Q: What does transition-state theory on r2SCAN+rVV10 give for the reaction [C5HF6O2]* + Ru(tmm)(CO)3 → [C5HF6O2]Ru(tmm)(CO)2* + CO (Ru(tmm)(CO)3 = tricarbonyl(trimethylenemethane)ruthenium) at a full inhibitor layer of hexafluoroacetylacetone (enol) (bound by Hhfac + NH2* → C5HO2F6* + NH3; 1.7 per nm²) on amorphous Si3N4 with 4.3 NH2 and 4.3 NH per nm² (1.16 nm² cell, gas at 10 Pa) (remark: not checked against measurements; its edge-sharing tetrahedra may be unusually reactive; one patch of a glass that a learned potential made; the slab has a lower form; with estimated vibrations)?
A: The Arrhenius activation energy of the reaction from the adsorbed state (250 °C) is 2.10 eV, the log10 of the prefactor of the reaction from the adsorbed state in s⁻¹ (250 °C) is 13.5, the log10 of the rate constant of the reaction from the adsorbed state in s⁻¹ (250 °C) is -6.7, the log10 of the reverse rate constant in s⁻¹ (250 °C) is 9.5 and the log10 of the reaction probability per collision (250 °C) is -20.0.

Task: estimate the transition-state theory on rev-vdW-DF2//r2SCAN+rVV10 result for the reaction HfCp(NMe2)3 → Hf(C5H5)(NMe2)2* + NMe2* (opening one of the surface's Si-O bonds; HfCp(NMe2)3 = (cyclopentadienyl)tris(dimethylamido)hafnium) on amorphous SiO2 slab bearing 4.1 surface Si-CH3 groups per nm² (surface cell area 1.45 nm², p = 10 Pa) (remark: this method missed its lab check on sticking probabilities; an unconfirmed saddle; may include the release of crowding strain; one patch of a glass that a learned potential made; the slab may have a lower form; with estimated vibrations).
Answer: Arrhenius activation energy of the reaction from the adsorbed state (250 °C) 1.22 eV, log10 of the rate constant of the reaction from the adsorbed state in s⁻¹ (250 °C) 0.3, log10 of the reverse rate constant in s⁻¹ (250 °C) 6.3 and log10 of the forward rate per site in s⁻¹, ignoring the reverse reaction (250 °C) -8.6

Task: estimate the transition-state theory on r2SCAN+rVV10 result for the reaction Hf(NEtMe)4 → C12H31HfN4* + H* (by C-H scission; Hf(NEtMe)4 = tetrakis(ethylmethylamido)hafnium) at a full inhibitor layer of ethanol (bound by EtOH → C2H5O* + ½ H2; 5.7 per nm²), less one molecule per cell, on bare Ru(0001) (1.57 nm² cell, gas at 10 Pa) (remark: not checked against measurements; with estimated vibrations).
Answer: Arrhenius activation energy of the reaction from the adsorbed state (250 °C) 0.72 eV, log10 of the prefactor of the reaction from the adsorbed state in s⁻¹ (250 °C) 9.7, log10 of the rate constant of the reaction from the adsorbed state in s⁻¹ (250 °C) 2.8, log10 of the reverse rate constant in s⁻¹ (250 °C) 4.7 and log10 of the reaction probability per collision (250 °C) -11.1

Q: What does transition-state theory on r2SCAN+rVV10 give for the reaction HfCp(NMe2)3 → C11H22HfN3* + H* (by C-H scission; HfCp(NMe2)3 = (cyclopentadienyl)tris(dimethylamido)hafnium) at a full inhibitor layer of methanesulfonic acid (bound by MeSO3H → CH3SO3* + ½ H2; 6.1 per nm²) on W(110) (clean surface) (surface cell area 1.48 nm², p = 10 Pa) (remark: not checked against measurements; an inhibitor lifts off the surface, over an unknown barrier; an unconfirmed saddle; includes a rearrangement of the surface; the inhibitors move aside, over an unknown barrier; with estimated vibrations)?
A: The Arrhenius activation energy of the reaction from the adsorbed state (250 °C) is 1.35 eV, the log10 of the prefactor of the reaction from the adsorbed state in s⁻¹ (250 °C) is 8.2, the log10 of the rate constant of the reaction from the adsorbed state in s⁻¹ (250 °C) is -4.8 and the log10 of the reaction probability per collision (250 °C) is -16.8.